Calculated properties

- CoNi₅Si₆ (space group Pmm2, orthorhombic): r²SCAN mean atomic volume 11.2 Å3/atom
- NiMoSb₂ (space group P6₃/mmc, hexagonal): r²SCAN mean atomic volume 18.7 Å3/atom